Simulation summary

Q: What does r2SCAN on HSE06 geometries give for Cl on As's site in zinc-blende GaAs [F-43m] (charge +1, spin 1/2, about C3v symmetry, nucleus: As with 4 Ga at 2.44 to 2.45 Å, 10.19 Å from the atom with the most spin, mean of 3 alike) (remark: this charge is never the stable one)?
A: The eQV_zz/h at the ⁷⁵As nucleus is -3.95 MHz and the Voronoi spin population of the atom is 0.003 electrons.